Tl2MgNiCl6 (P4/mmm) by r2SCAN+rVV10 → maximum local magnetic moment 1.54 μ_B, μ_0M_s 0.00 T, energy gain of the FM state over the most stable alternative spin configuration -183 meV per magnetic atom
TiTc2O6 (P2_1/c) by DFT (r2SCAN) → maximum local magnetic moment 1.57 μ_B, μ_0M_s 0.00 T, energy gain of the FM state over the most stable alternative spin configuration -176 meV per magnetic atom